First-principles data

a-Ga-Zn-O (cation ratio Ga:Zn = 5:1), O atom (neighbours Ga at 1.82 Å (which has 3 O), Ga at 1.82 Å (4 O), Zn at 2.17 Å (4 O); 2.9 Å from the defect) at an O vacancy with one H 2.3 Å away (charge 0; as H on metal; the missing O was bonded to 3 Ga; the metals nearest to the vacant site are Ga at 1.8 Å, Ga at 2.0 Å, Ga at 2.2 Å, Ga at 3.1 Å and Zn at 3.4 Å) | LAK on r2SCAN geometries (remark: not checked against measurements; a learned potential made the glass; this form is never the stable one in HSE06) | ¹⁷O isotropic hfcc: -38.9 MHz | smallest-magnitude principal value of the ¹⁷O hyperfine tensor: -27.3 MHz | ¹⁷O hyperfine principal value (intermediate in magnitude): -27.5 MHz | largest-magnitude principal value of the ¹⁷O hyperfine tensor: -62.1 MHz
amorphous In-Ga-Zn oxide (In:Ga:Zn = 1:3:6), O atom (neighbours Ga at 1.85 Å (which has 3 O), Zn at 2.02 Å (6 O), Zn at 2.17 Å (4 O), In at 2.25 Å (5 O); 2.42 Å from the defect) at an O vacancy with one H 2.8 Å away (charge 0; as H on metal; the missing O was bonded to 2 In, 1 Ga and 1 Zn; the metals nearest to the vacant site are In at 1.2 Å, Zn at 1.9 Å, Ga at 2.5 Å, In at 3.2 Å and Zn at 3.4 Å) | HSE06 on r2SCAN geometries (remark: not checked against measurements; a learned potential made the glass; it may ionize in a larger cell; this form is never the stable one in HSE06) | ¹⁷O isotropic hfcc: -51.5 MHz | smallest-magnitude principal value of the ¹⁷O hyperfine tensor: -43.8 MHz | ¹⁷O hyperfine principal value (intermediate in magnitude): -43.9 MHz | largest-magnitude principal value of the ¹⁷O hyperfine tensor: -66.9 MHz